Calculated properties

At the GGA-PBEsol level, Hg2BeSTe2 (Imm2, No. 44) shows a formation energy per atom of -0.20 eV per atom.
At the MACE-MPA-0+D3(BJ) (machine-learned potential) level, LiSbSe2 (Cm, No. 8) shows a formation energy per atom of -0.68 eV per atom.
According to r²SCAN, Be2Ir4GaAl (R-3m, No. 166) has a formation energy per atom of -0.70 eV per atom.
According to PET-OMat-S (machine-learned potential), NiAl (nickel monoaluminide) (Pmmn, No. 59) has a formation energy per atom of -0.45 eV per atom. In the lab, NiAl (β, Pm-3m) shows a formation enthalpy of -118.5 kJ/mol.
At the MACE-MPA-0 (machine-learned potential) level, BiPb2NbO6 (Pmm2) shows a formation energy per atom of -1.77 eV per atom.
According to PET-OMAD-S (machine-learned potential), Pb4SnSe5 (I4/mmm) has a formation energy per atom of -0.51 eV per atom.
At the r²SCAN level, ZrHfO4 (P-4m2) shows a formation energy per atom of -3.74 eV per atom.
According to PET-OMat-S (machine-learned potential), Mn2PI (P3m1, No. 156) (remark: not the ground state; doubtful: it relaxed to a cell whose proportions differ from the given one's by over 8%) has a formation energy per atom of 0.04 eV per atom.
According to GGA-PBE, HfVO4 (I-4m2, No. 119) has a formation energy per atom of -2.89 eV per atom.
According to SevenNet-l3i5 (machine-learned potential), HfSi5Ge6 (Cm, No. 8) has a formation energy per atom of 0.11 eV per atom.
According to GGA-PBEsol, Sc2Al2C2Sn (R3m, No. 160) has a formation energy per atom of 0.01 eV per atom.
At the rev-vdW-DF2 level, CdSnS2 (P4mm, No. 99) shows a formation energy per atom of -0.37 eV per atom.